First-principles data

With r²SCAN, we obtain for a KAsO3(0 1 0) slab [P-1, no. 2] a surface energy of 0.22 J/m2.
With r2SCAN+rVV10, we obtain for a BaHfSe3(0 1 1) slab [P-1, no. 2] a surface energy of 0.35 J/m2.